Calculated properties

r2SCAN+rVV10 run on polar orthorhombic Hf0.5Zr0.5O2(111) thin film (space group Pca2_1) with iridium (111) top and bottom electrodes shorted together, 6 cation planes thick, ordered alloy, fcc Ir strained to fit the film, abrupt single-domain model, polarization counted from cubic fluorite, with 1 O removed for each outermost cation at its top interface, polarized away from the top interface (remark: not checked against measurements) finished: shift of the top interface's electron barrier from the stoichiometric interface's = -0.52 eV
TASK on r2SCAN+rVV10 geometries run on short-circuited Ru(0001)/HfO2(111)/Ru(0001) capacitor with a polar Pca2_1 film, 6 cation planes thick, hcp Ru strained to fit the film, abrupt single-domain model, polarization counted from cubic fluorite, with 1/2 H added for each outermost cation at its top interface, polarized away from the top interface (remark: not checked against measurements) finished: shift of the top interface's electron barrier from the stoichiometric interface's = 0.21 eV
TASK on r2SCAN+rVV10 geometries run on polar orthorhombic Hf0.5Zr0.5O2(111) thin film (space group Pca2_1) with platinum (111) top and bottom electrodes shorted together, 6 cation planes thick, ordered alloy, fcc Pt strained to fit the film, abrupt single-domain model, polarization counted from cubic fluorite, with Si in place of all the outermost cations at its top interface, polarized away from the top interface (remark: not checked against measurements; an electrode reconstructed; rough, as the potential in the film isn't linear; the film became distorted at an interface; an electrode reconstructed in the reference capacitor) finished: shift of the top interface's electron barrier from the stoichiometric interface's = 1.27 eV
TASK on r2SCAN+rVV10 geometries run on short-circuited CoSi2(001)/Hf0.5Zr0.5O2(001)/CoSi2(001) capacitor with a ferroelectric Pca2_1 film and Si-terminated electrodes, 8 cation planes thick, ordered alloy, fluorite-type CoSi2 strained to fit the film, abrupt single-domain model, polarization counted from cubic fluorite, with 1/2 O added for each outermost cation at its top interface, polarized away from the top interface (remark: not checked against measurements; the electrode is strained by up to 5.1%) finished: shift of the top interface's electron barrier from the stoichiometric interface's = 1.14 eV
RPBE on r2SCAN+rVV10 geometries run on short-circuited TiN(111)/Hf0.5Zr0.5O2(001)/TiN(111) capacitor with a polar Pca2_1 film and Ti-terminated electrodes, 8 cation planes thick, ordered alloy, rock-salt TiN strained to fit the film, single domain, polarization counted from cubic fluorite, with Ga in place of all the outermost cations and 1/2 O removed for each outermost cation at its top interface, polarized away from the top interface (remark: not checked against measurements; an interface reacted; the film became distorted at an interface; the reference film became distorted at an interface) finished: shift of the top interface's electron barrier from the stoichiometric interface's = 1.15 eV
LDA on r2SCAN+rVV10 geometries run on short-circuited Ru(0001)/Hf0.5Zr0.5O2(111)/Ru(0001) capacitor with a polar Pca2_1 film, 6 cation planes thick, ordered alloy, hcp Ru strained to fit the film, abrupt single-domain model, polarization counted from cubic fluorite, with Ge in place of all the outermost cations at its top interface, polarized toward the top interface (remark: not checked against measurements; the film became distorted at an interface) finished: shift of the top interface's electron barrier from the stoichiometric interface's = 0.28 eV
r2SCAN+rVV10 run on a shorted capacitor of wurtzite Al0.67Sc0.33N (0001) between Ti-ended TiN(111) electrodes, 8 cation planes thick, ordered alloy with zigzag chains of the rarer cation, rock-salt TiN strained to fit the film, single domain, with 1/3 F added for each outermost cation at its top interface, polarized away from the top interface (remark: not checked against measurements; the electrode is strained by up to 5.6%; an interface reacted; a band edge is near the Fermi level in r2SCAN+rVV10, so carriers may spill into the film) finished: shift of the top interface's electron barrier from the stoichiometric interface's = -0.44 eV
TASK on r2SCAN+rVV10 geometries run on a shorted capacitor of polar (Pca21) Hf0.5Zr0.5O2 (001) between W(110) electrodes, 8 cation planes thick, ordered alloy, bcc W strained to fit the film, abrupt single-domain model, polarization counted from cubic fluorite, with W in place of all the outermost cations and 1 O added for each outermost cation at its top interface, polarized away from the top interface (remark: not checked against measurements; the film became distorted at an interface) finished: shift of the top interface's electron barrier from the stoichiometric interface's = 1.04 eV
RPBE on r2SCAN+rVV10 geometries run on short-circuited Mo(110)/HfO2(001)/Mo(110) capacitor with a polar Pca2_1 film, 8 cation planes thick, bcc Mo strained to fit the film, abrupt single-domain model, polarization counted from cubic fluorite, with 1/2 O added and 1/2 H added for each outermost cation at its top interface, polarized away from the top interface (remark: not checked against measurements) finished: shift of the top interface's electron barrier from the stoichiometric interface's = 0.00 eV
LDA on r2SCAN+rVV10 geometries run on a shorted capacitor of polar (Pca21) ZrO2 (001) between W(110) electrodes, 8 cation planes thick, bcc W strained to fit the film, abrupt single-domain model, polarization counted from cubic fluorite, with 1 O removed for each outermost cation at its top interface, polarized away from the top interface (remark: not checked against measurements) finished: shift of the top interface's electron barrier from the stoichiometric interface's = -0.28 eV
TASK on r2SCAN+rVV10 geometries run on short-circuited Mo(110)/Hf0.5Zr0.5O2(001)/Mo(110) capacitor with a polar Pca2_1 film, 8 cation planes thick, ordered alloy, bcc Mo strained to fit the film, abrupt single-domain model, polarization counted from cubic fluorite, with Zr in place of all the outermost cations at its top interface, polarized toward the top interface (remark: not checked against measurements) finished: shift of the top interface's electron barrier from the stoichiometric interface's = 0.74 eV
r2SCAN+rVV10 run on wurtzite Al0.67Sc0.33N(0001) film sandwiched between two W(110) electrodes under short-circuit boundary conditions, 8 cation planes thick, ordered alloy with zigzag chains of the rarer cation, bcc W strained to fit the film, abrupt single-domain model, with 1/3 N added for each outermost cation at its top interface, polarized away from the top interface (remark: not checked against measurements) finished: shift of the top interface's electron barrier from the stoichiometric interface's = 0.26 eV
TASK on r2SCAN+rVV10 geometries run on a shorted capacitor of tetragonal (P4mm) PbTiO3 (001) between Pt(001) electrodes, 17 cation planes thick, ending in TiO2, fcc Pt strained to fit the film, abrupt single-domain model, with Al in place of all the outermost cations at its top interface, polarized toward the top interface, reached by spontaneous reversal from the opposite polarity (remark: not checked against measurements; carriers spilled into the film in r2SCAN+rVV10, so barriers and fields reflect a pinned band edge, not the interface) finished: shift of the top interface's electron barrier from the stoichiometric interface's (with the stoichiometric capacitor polarized the opposite way) = -1.08 eV
PBEsol on r2SCAN+rVV10 geometries run on a shorted capacitor of polar (Pca21) Hf0.5Zr0.5O2 (001) between O-ended IrO2(100) electrodes, 8 cation planes thick, ordered alloy, rutile IrO2 strained to fit the film, abrupt single-domain model, polarization counted from cubic fluorite, with 1/2 O removed and 1/2 F added for each outermost cation at its top interface, polarized away from the top interface (remark: not checked against measurements; the reference film became distorted at an interface) finished: shift of the top interface's electron barrier from the stoichiometric interface's = -0.73 eV
RPBE on r2SCAN+rVV10 geometries run on short-circuited Ru(0001)/ZrO2(111)/Ru(0001) capacitor with a polar Pca2_1 film, 6 cation planes thick, hcp Ru strained to fit the film, abrupt single-domain model, polarization counted from cubic fluorite, with 1/2 F added for each outermost cation at its top interface, polarized away from the top interface (remark: not checked against measurements) finished: shift of the top interface's electron barrier from the stoichiometric interface's = 0.04 eV
TASK on r2SCAN+rVV10 geometries run on short-circuited TaN(111)/Hf0.5Zr0.5O2(001)/TaN(111) capacitor with a polar Pca2_1 film and Ta-terminated electrodes, 8-cation-plane film, ordered alloy, TaN (rock salt) strained in-plane to the film, abrupt interfaces, single domain, P referenced to cubic fluorite, top interface short of 1/2 O per outermost cation, P pointing toward the top interface (remark: not checked against measurements; an electrode reconstructed; an electrode reconstructed in the reference capacitor) finished: shift of the top interface's electron barrier from the stoichiometric interface's = -1.49 eV